First-principles data

r2SCAN+rVV10 run on Mg4 cluster adsorbed on clean alpha-Al2O3(0001), energetically best arrangement flat on the substrate (remark: the flat form isn't level) finished: minimum intra-cluster Mg-Mg bond length = 2.99 angstrom, nearest-neighbor distance to a surface O atom = 2.01 angstrom, ms of the cluster (Hirshfeld, net) = 0.3 μ_B, energy to detach the cluster from the support with its shape held frozen (positive if bound) = 6.58 eV